First-principles data

Calculations on a Zn atom (bonded to 4 O at 1.91 to 2.02 Å) in amorphous Ga-Zn oxide (Ga:Zn = 1:2) (defect-free, quenched sample 6) with r²SCAN with semicore states (remark: such values missed their lab check; a learned potential made the glass) yield a ⁶⁷Zn NMR quadrupolar coupling parameter C_Q of 15.7 MHz.
Calculations on a Zn atom (bonded to 4 O at 1.92 to 2.18 Å) in a-In–Ga–Zn–O with cation ratio In:Ga:Zn = 1:3:6 (defect-free, quenched sample 6) with r²SCAN with semicore states (remark: such values missed their lab check; a learned potential made the glass) yield a ⁶⁷Zn NMR quadrupolar coupling parameter C_Q of 25.0 MHz.
Calculations on a Zn atom (bonded to 4 O; 2.59 Å from the defect) at an O vacancy with one H 2.1 Å away (charge -1; as H on metal; the missing O was bonded to 1 Ga and 2 Zn; the metals nearest to the vacant site are Ga at 1.4 Å, Zn at 1.7 Å, Zn at 1.7 Å, Zn at 2.9 Å and Ga at 3.2 Å) in amorphous oxide of Ga and Zn in the atomic ratio 1:5 with DFT-r2SCAN (remark: such values missed their lab check; a learned potential made the glass; metals trap two of the electrons, and in HSE06 such forms are almost never as stable as charge +1) yield a ⁶⁷Zn NMR quadrupolar coupling parameter C_Q of -16.9 MHz and a quadrupolar asymmetry parameter η$_{Q}$ of 0.38.
With DFT-r2SCAN, we obtain for a Zn atom (bonded to 4 O; 3.70 Å from the defect) at an O vacancy (charge 0; the missing O was bonded to 3 Ga; nearest metals Ga at 1.4 Å, Ga at 2.2 Å, Ga at 2.8 Å, Zn at 3.3 Å and Ga at 3.3 Å) in amorphous Ga-Zn oxide (Ga:Zn = 2:1) (remark: such values missed their lab check; a learned potential made the glass) a ⁶⁷Zn NMR quadrupolar coupling parameter C_Q of -16.6 MHz and a quadrupolar asymmetry parameter η$_{Q}$ of 0.71.